Computed values

| Compound | Space group | Theory | Result |
|---|---|---|---|
| ordered Rb₀.₇₅K₀.₂₅O₂ | I4̄2m | r2SCAN | average Bader charge of Rb 0.89 e; average Bader charge of K 0.89 e; average Bader charge of O -0.44 e |
| LaAuIn₂ | I4/mmm | r2SCAN | imaginary part of the interband dielectric function at 0.5 eV 77; imaginary part of the interband dielectric function at 0.75 eV 75; imaginary part of the interband dielectric function at 1 eV 74; imaginary part of the interband dielectric function at 1.25 eV 48; imaginary part of the interband dielectric function at 1.5 eV 27; imaginary part of the interband dielectric function at 2 eV 13 |